Within HSE06 (relaxed in HSE06), N on O's site in amorphous InGaZnO4 of low density (5.24 g/cm³) (remark: a learned potential made the glass; not checked against measurements, and a related check on crystals missed) is found to have a standard deviation over sites of the effective correlation energy U of 0.53 eV.